## HNMe2 adsorbed on Pt(111), with a quarter layer of O in fcc hollows (2×2), coverage 0.94 per nm², intact
vdW-DF2 results
shortest N(adsorbate)-Pt(surface) bond length: 2.33 angstrom